Computed values

crystal; method; remark; activation enthalpy at 298 K (one step) [kJ/mol]; activation entropy at 298 K and 1 bar (one step) [J/(mol K)]
gas-phase reaction Al(CH3CH(CH2)CH3)I2 → Al(CH3)I2 + CH3CHCH2; PBE0-D3(BJ); the same calculation in ωB97M-V missed its lab check on main-group barriers; 143.6; -13